Sr4Hf4O11 [Amm2], on the lattice of Sr4Ti4O11; HSE06; computed direct gap E_g,dir: 1.943 eV; median optical excitation energy: 9.214 eV
GeGaPSe [P3m1]; revPBE0; computed direct gap E_g,dir: 2.223 eV
ZrSi4C5 [No. 156]; PBEsol; computed direct gap E_g,dir: 1.023 eV
PbSrSc4O8 [No. 162], on the lattice of BaSrSc4O8; DSH; computed direct gap E_g,dir: 5.502 eV
Pb3P2O8 [No. 12]; LAK; computed direct gap E_g,dir: 4.272 eV
Ca4NiSe6 [No. 167]; r2SCANh; computed direct gap E_g,dir: 0.617 eV
C28H14O6 [P21/c]; r2SCANh; computed direct gap E_g,dir: 1.126 eV
C9H11NS3 [No. 1]; r2SCAN+D3(BJ); computed direct gap E_g,dir: 3.078 eV